Computed values

formula & system & theory & remark & ¹⁷O NMR quadrupolar coupling parameter C_Q [MHz] \\
\hline
amorphous InGaZnO4 & O atom (bonded to 1 In, 1 Ga and 1 Zn; 2.76 Å from the defect) at an O vacancy holding two H (charge 0; as two H on metals; the missing O was bonded to 2 In and 1 Ga; nearest metals In at 2.0 Å, Ga at 2.0 Å, In at 2.9 Å, Ga at 3.6 Å and Ga at 3.9 Å) & HSE06 on r2SCAN geometries & such values missed their lab check; a learned potential made the glass; includes a lasting rearrangement of the glass & 5.21 \\